Formula; Case; Functional; Remark; Result
freestanding (001)-oriented Hf0.5Zr0.5O2 thin film 12 cation layers thick, cut from the ferroelectric orthorhombic Pca2_1 phase; Ps along c, interleaved Hf and Zr atomic layers, H⁺(ads) on the negative surface and OH⁻(ads) on the positive, 1 each per 26 Å² cell; r2SCAN+rVV10; not checked against measurements; "mean cation–anion bond length in cation layer 7 (numbered from the positively polarized face) 2.140 Å; mean cation–anion bond length in cation layer 8 (numbered from the positively polarized face) 2.140 Å; mean cation–anion bond length in cation layer 9 (numbered from the positively polarized face) 2.140 Å; mean cation–anion bond length in cation layer 10 (numbered from the positively polarized face) 2.140 Å; mean cation–anion bond length in cation layer 11 (numbered from the positively polarized face) 2.140 Å; mean cation–anion bond length in cation layer 12 (numbered from the positively polarized face) 2.100 Å"
free-standing HfO2 slab (parent phase: tetragonal P42/nmc, orientation: (100), cation layers: 8); hkl in the 3.6 × 3.6 × 5.2 Å cell setting, O → 2 F substitution at a coverage of 1 per 37 Å² on each surface; r2SCAN+rVV10; "not checked against measurements; it may have no barrier to the lower form; only metastable"; "mean bond length in cation plane 7 from the higher-E_vac surface 2.159 Å; mean bond length in cation plane 8 from the higher-E_vac surface 2.066 Å"